{"formula": "amorphous SiO₂ with an areal OH density of 4.1 groups/nm²", "case": "reaction O-H* + O-SiH2I* → (O)2SiH2* + HI (later ligand exchange; following O-H* + SiH2I2 → O-SiH2I* + HI; the grafted Si is bonded to one O of the surface), A = 1.45 nm² per surface cell", "xc": "r²SCAN+rVV10", "remark": "one patch of a glass that a learned potential made", "R(H-I) in the transition-state geometry, new bond [angstrom]": 2.52, "R(Si-O) in the transition-state geometry, new bond [angstrom]": 1.88, "R(H-O) in the transition-state geometry, new bond [angstrom]": 1.55, "transition-state interatomic distance of the O–H bond broken in the reaction, smaller of two values [angstrom]": 0.99, "R(O-H) in the transition-state geometry, longer of the two bonds broken [angstrom]": 1.02, "TS bond length of the Si–I bond that is cleaved [angstrom]": 2.87}